At the r²SCAN+rVV10 level, TlYSe2 in R-3m (300 K) shows an a-axis lattice thermal conductivity of a single 100 nm grain of 1.5 W/m-K, a phonon thermal conductivity in the b direction inside one 100 nm grain of 1.5 W/m-K and a phonon thermal conductivity in the c direction inside one 100 nm grain of 0.73 W/m-K.

According to r²SCAN+rVV10, IrTe6Cl3 in R-3c (at 300 K) has an a-axis lattice thermal conductivity of a single 100 nm grain of 0.47 W/m-K, a phonon thermal conductivity in the b direction inside one 100 nm grain of 0.47 W/m-K and a phonon thermal conductivity in the c direction inside one 100 nm grain of 2.6 W/m-K.

At the r²SCAN level, AlCrRhO6 in P42nm (at 600 K) shows an a-axis lattice thermal conductivity of a single 100 nm grain of 5.8 W/m-K, a phonon thermal conductivity in the b direction inside one 100 nm grain of 5.8 W/m-K and a phonon thermal conductivity in the c direction inside one 100 nm grain of 6.9 W/m-K.

At the r²SCAN level, SrY2S4 in Pnma (600 K) shows an a-axis lattice thermal conductivity of a single 100 nm grain of 0.73 W/m-K, a phonon thermal conductivity in the b direction inside one 100 nm grain of 1.7 W/m-K and a phonon thermal conductivity in the c direction inside one 100 nm grain of 0.96 W/m-K.

According to r²SCAN+rVV10, tin telluride in Pnma (300 K) has an a-axis lattice thermal conductivity of a single 100 nm grain of 0.54 W/m-K, a phonon thermal conductivity in the b direction inside one 100 nm grain of 1.8 W/m-K and a phonon thermal conductivity in the c direction inside one 100 nm grain of 1.2 W/m-K.

According to r²SCAN+rVV10, bismuth selenide in P2_1/m (300 K) has an a-axis lattice thermal conductivity of a single 100 nm grain of 0.48 W/m-K, a phonon thermal conductivity in the b direction inside one 100 nm grain of 1.1 W/m-K and a phonon thermal conductivity in the c direction inside one 100 nm grain of 0.55 W/m-K.

According to r²SCAN+rVV10, SrCaZnSb2 in Cmc2_1 (600 K) has an a-axis lattice thermal conductivity of a single 100 nm grain of 1.1 W/m-K, a phonon thermal conductivity in the b direction inside one 100 nm grain of 0.79 W/m-K and a phonon thermal conductivity in the c direction inside one 100 nm grain of 0.61 W/m-K.

At the r²SCAN level, Au2InGaO6 in C2/c (at 300 K) shows an a-axis lattice thermal conductivity of a single 100 nm grain of 3.3 W/m-K, a phonon thermal conductivity in the b direction inside one 100 nm grain of 3.5 W/m-K and a phonon thermal conductivity in the c direction inside one 100 nm grain of 1.9 W/m-K.

At the r²SCAN level, MgTiNi2Sb2 in I-42d (300 K) shows an a-axis lattice thermal conductivity of a single 100 nm grain of 6.3 W/m-K, a phonon thermal conductivity in the b direction inside one 100 nm grain of 6.3 W/m-K and a phonon thermal conductivity in the c direction inside one 100 nm grain of 5.8 W/m-K.

At the r²SCAN level, PbFCl-type calcium hydride chloride (600 K) shows an a-axis lattice thermal conductivity of a single 100 nm grain of 2.6 W/m-K, a phonon thermal conductivity in the b direction inside one 100 nm grain of 2.6 W/m-K and a phonon thermal conductivity in the c direction inside one 100 nm grain of 1.5 W/m-K.

According to r²SCAN+U, Ba2MnTaO6 in I4/mmm (600 K) has an a-axis lattice thermal conductivity of a single 100 nm grain of 3.0 W/m-K, a phonon thermal conductivity in the b direction inside one 100 nm grain of 3.0 W/m-K and a phonon thermal conductivity in the c direction inside one 100 nm grain of 2.4 W/m-K.

According to r²SCAN, Mg6Sn2Ge in Immm (300 K) has an a-axis lattice thermal conductivity of a single 100 nm grain of 3.8 W/m-K, a phonon thermal conductivity in the b direction inside one 100 nm grain of 3.4 W/m-K and a phonon thermal conductivity in the c direction inside one 100 nm grain of 3.1 W/m-K.